Calculated properties

Formula & Symmetry & System & expt. & Theory & Remark & Result \\
\hline
NaInSb$_2$ & #4 & - & - & phonons at Γ and the response to a field (r2SCAN+rVV10) & - & static permittivity, as AMSET was given it 15.9; polar phonon's effective energy 15 meV \\
ScSnS$_3$ & #12 & - & - & r2SCAN, without spin-orbit coupling, at 300 K & - & density-of-states mass of the electrons 1.12 mₑ; density-of-states mass of the holes 1.14 mₑ \\
(010)-oriented CoSbSe surface & #61 & treated as non-magnetic & - & r²SCAN & - & surface energy 0.85 J/m² \\
TiSnO4 & Pnc2 & gap: HSE06, wavelength: 589, thickness: 500 & - & an independent-particle absorption spectrum (r2SCAN, shifted to HSE06's gap) & - & theoretical height of the onset of absorption above the band gap 0.10 eV; refractive index at 589 nm 2.20; birefringence at 589 nm 0.106 \\
diboron trioxide & #152 & - & B2O3 (amorphous): optical gap = 7.2 eV (UV absorption edge) & HSE & - & theoretical band gap 8.20 eV \\
(101)-oriented K$_2$InGaSn$_4$ surface & #4 & - & - & r2SCAN+rVV10 & - & surface energy 0.53 J/m² \\
KCdInSe$_3$ & #9 & - & - & r2SCAN+rVV10 & - & density 4.64 g/cm³; energy above competing phases 1 meV/atom; cohesive energy 3.15 eV/atom \\
PbMg$_2$O$_4$ & #55 & - & - & r²SCAN & - & energy of formation -2.05 eV per atom \\
lithium rhenate(VII) & #88 & - & - & r2SCANh & - & net moment 0.00 μB per atom \\
MoRuB4 & Pmma & - & - & r²SCAN & - & shear modulus 246 GPa; Young's modulus 583 GPa \\
AlSnPO$_6$ & #149 & - & - & r²SCAN & - & bulk modulus 246 GPa \\
BaTeF$_6$ & #4 & - & - & r2SCAN+rVV10 & - & energy of formation -3.05 eV per atom \\
(110)-oriented LiSnSb surface & #129 & - & - & r²SCAN & - & surface energy 0.34 J/m² \\
CuPdO$_2$ & #53 & temperature: 300, mass of: Pd, mass: 195.0 & - & Boltzmann equation in r2SCAN+U, with Pd's mass set to 195 & without scattering by spins & mean lattice thermal conductivity at 300 K by the Boltzmann equation in r2SCAN+U, with one element's mass changed 49.53 W/(m K); lattice thermal conductivity in its best direction at 300 K by the Boltzmann equation in r2SCAN+U, with one element's mass changed 51.77 W/(m K); lattice thermal conductivity in its worst direction at 300 K by the Boltzmann equation in r2SCAN+U, with one element's mass changed 45.68 W/(m K); ratio of the best direction's lattice thermal conductivity to the worst's at 300 K by the Boltzmann equation in r2SCAN+U, with one element's mass changed 1.13; mean lattice thermal conductivity with one isotope of each element at 300 K by the Boltzmann equation in r2SCAN+U, with one element's mass changed 54.26 W/(m K); lattice thermal conductivity along a at 300 K by the Boltzmann equation in r2SCAN+U, with one element's mass changed 51.14 W/(m K) \\
Cu$_2$Si$_2$As$_3$P & #5 & - & - & r²SCAN & - & energy of formation -0.08 eV per atom \\
CNOF$_5$ & #1 & - & - & HSE & - & theoretical band gap 5.22 eV \\